| Formula | Space group | Case | Method | Remark | Result |
|---|---|---|---|---|---|
| Rh₂O₃(II) | - | (001)-oriented surface, outermost layer a half layer of O, subsurface O and Rh, from the bulk band edges | DFT (r2SCAN) | - | electron affinity 5.39 eV |
| Ca₃As₂(101̄0) slab | P3̄m1, trigonal | outermost layer a half layer of Ca, subsurface CaAs | r²SCAN+rVV10 | - | empty surface states below conduction bottom 0.47 eV; tensile surface stress averaged over directions 0.1 N/m |
| CuGaS0.75Se1.25 | I-42d | random alloy | hybrid DFT (HSE06) | - | calculated band gap with spin-orbit coupling 1.59 eV; calculated gap bowing 0.15 eV |
| SrSbS₂F | P1̄, triclinic | - | hybrid DFT (HSE06) | - | calculated layer band gap 2.32 eV |
| Mg₆GeO₈ | Fm3̄m, cubic | N-for-O substitution, reduced coordinates (0.23, 0, 0), position 24e | hybrid DFT (HSE06) | - | transition level above valence band (0/-1) 2.58 eV; transition level below conduction band (0/-1) 3.60 eV |
| Zn₃Ca₃Te₂O₁₂ garnet | - | N-for-O substitution | r²SCAN with HSE06 band edges | - | transition level above valence band (+1/0) 1.35 eV; transition level below conduction band (+1/0) 2.88 eV; transition level above valence band (0/-1) 2.64 eV; transition level below conduction band (0/-1) 1.59 eV |
| PdBa(001) slab | Cmcm, orthorhombic | outermost layer PdBa, subsurface PdBa | DFT (r2SCAN) | - | surface energy 0.61 J/m² |
| In₂Sr₆N(110) slab | Fm3̄m, cubic | outermost layer 2 Sr, subsurface Sr₂In₂N | DFT (r2SCAN) | - | surface energy 0.63 J/m² |
| IrLa₄Se₂S(001) slab | P2/m, monoclinic | outermost layer 2 Se, subsurface La | r²SCAN+rVV10 | - | work function 5.85 eV |
| AgK₅O₂S | P4/mmm, tetragonal | N-for-O substitution | r²SCAN+rVV10 with HSE06 band edges | - | transition level above valence band (+1/0) 0.86 eV; transition level below conduction band (+1/0) 2.07 eV; transition level above valence band (0/-1) 2.32 eV; transition level below conduction band (0/-1) 0.62 eV |
| VS2 | P63/mmc | layer: kind 1 of 2 | r²SCAN+rVV10 | - | calculated layer band gap 0.09 eV; calculated layer least direct gap within one spin 0.41 eV |
| GeTa₂O₆ | Cc, monoclinic | Cl-for-O substitution, at (0.42, 0.42, 0.08), Wyckoff 4a | r²SCAN with HSE06 band edges | - | emission width at 300 K (hole capture at charge 0) 0.63 eV |
| UTcC2 | Pnma | (100) surface, ending in UTc over C | DFT (r2SCAN) | - | work function 3.62 eV |
| PtGe2 | Pnnm | Ge and Pt on each other's sites, charge: 0 | DFT (r2SCAN) | - | energy to exchange two nearby atoms 2.20 eV |
| Nb₂Ca₂O₇(110) slab | Cmc2₁, orthorhombic | outermost layer O, subsurface Nb and O, from the bulk band edges | hybrid DFT (HSE06) | - | ionization energy 7.35 eV |
| BiO₄N | Pcca, orthorhombic | O vacancy, Wyckoff position 4d (0.25, 0, 0.01) | r²SCAN+rVV10 with HSE06 band edges | further charges may be stable | zero phonon line (hole capture at charge 0) 2.52 eV; relaxation energy (hole capture at charge 0) 0.82 eV; mean phonon energy (hole capture at charge 0) 43 meV; lower bound on the Huang Rhys factor (hole capture at charge 0) 19.1; classical barrier to nonradiative capture (hole capture at charge 0) 0.89 eV; emission peak if radiative (hole capture at charge 0) 1.71 eV |
| anorpiment (As2S3) | P-1 | As vacancy, site 2i at 0.06 0.14 0.33 | r²SCAN+rVV10 with HSE06 band edges | - | unpaired electrons (charge +1) 0.00; unpaired electrons (charge 0) 1; unpaired electrons (charge -1) 0.00; unpaired electrons (charge -3) 0.00 |
| corundum Al₂O₃ | - | interstitial Cu (Cuᵢ) diffusion, doubly positive, unpaired electrons: 1 | DFT (r2SCAN) | this method missed its lab check | migration barrier (in all three dimensions) 2.09 eV |
| Cd₂Si₂AsP₃ | C2, monoclinic | interstitial H atom, in the growth limit that most favours this defect | r²SCAN with HSE06 band edges | - | formation energy with Fermi level in mid gap 1.49 eV |
| CuAg₂GeS₄(110) slab | I4̄, tetragonal | outermost layer a half layer of S, subsurface AgCu and, on the other side, outermost layer a half layer of S, subsurface S and AgGe | DFT (r2SCAN) | - | mean surface energy 0.54 J/m²; mean tensile surface stress averaged over directions 0.4 N/m |
| B-Ta₂O₅ | - | interstitial Ti atom | r²SCAN with HSE06 band edges | - | unpaired electrons (charge +4) 0.00; unpaired electrons (charge +3) 1 |
| Ga₂Cu₂Te₃Se(111̄) slab | C2, monoclinic | outermost layer GaTe, subsurface CuTe, from the bulk band edges | r²SCAN+rVV10 | - | electron affinity 4.18 eV |
| V₂O₅(110) slab | Fdd2, orthorhombic | outermost layer O, subsurface O and V | DFT (r2SCAN) | - | calculated gap at face 1.20 eV |
| InCu₃BaS₄(100) slab | Ama2, orthorhombic | outermost layer a half layer of Ba, subsurface S, from the bulk band edges | DFT (r2SCAN) | - | electron affinity 2.11 eV |